Crystal  System  Functional  Mean Bader charge of Dy [e]  Mean Bader charge of Hf [e]  Mean Bader charge of Zr [e]  Mean Bader charge of O [e]
Dy-doped polar orthorhombic Hf0.5Zr0.5O2 (Pca2₁) with Dy on 12.5% of cation sites and charge-compensating vacancies on 3.12% of O sites  cell and ions relaxed to zero stress, single Hf14Zr14Dy4O62 SQS cell  r²SCAN+rVV10  2.20  2.72  2.68  -1.36